| Crystal | System | Functional | Remark | Result |
|---|---|---|---|---|
| α-cristobalite SiO2(101) with 4.9 single silanols per nm² | C atom (in CH3F4W; bonded to 3 H and W) of the adsorbed product of the step O-WF5* + AlMe3 → O-WMeF4* + AlMe2F (earlier: WF6 binds at O-H and loses F as HF), coverage 0.61 per nm² | r2SCAN ΔSCF on r2SCAN+rVV10 geometries | not checked against measurements; the product may have lower forms | C 1s photoelectron binding-energy shift ΔEb, taking C bonded to 3 H and Al in gaseous (CH3)3Al as zero 0.41 eV; initial-state C 1s binding-energy shift vs. C bound to 3 H and Al in gas-phase trimethylaluminum 1.34 eV; screening contribution to the C 1s CLS relative to gas-phase trimethylaluminum (C bonded to 3 H and Al) -0.93 eV |
| hydroxylated m-HfO2(-111) termination (per nm²: 2.3 terminal OH, 2.3 μ-OH, 2.3 H2O) | C atom (in C9H17N2Zr; bonded to H, 2 C and Zr; one of 5 alike) of the adsorbed product of the step O-H* + ZrCp(NMe2)3 → O-Zr(C5H5)(NMe2)2* + HNMe2, surface coverage 0.76 nm⁻² | PBEsol ΔSCF on r2SCAN+rVV10 geometries | not checked against measurements; the product may have lower forms | ΔBE(C 1s) vs. gas-phase ZrCp(NMe2)3 C bonded to H, 2 C and Zr -0.53 eV |